DFT results

Formula; Symmetry; Theory; Result
Bi₅SbWO₁₂; P1; DFT (PBEsol); volume 15.0 Å^3/atom
Ga₂Ir₂La; I4/mmm; HISS+SOC; calculated band-gap energy 0.00 eV